Computed values

We ran DFT (LDA) on the (10-10) surface of URuGa (P-62m) (17.4 Å film) and found that its workfunction is 3.7 eV.
When the (110) face of AlMnNiRu (F-43m, cubic) (4.1 Å film) is calculated with PBEsol+DMFT, the largest paramagnetic-state d-shell local moment at long times is 3.695 Bohr magnetons and the maximum short-time (τ = 0) d-shell moment is 3.833 Bohr magnetons.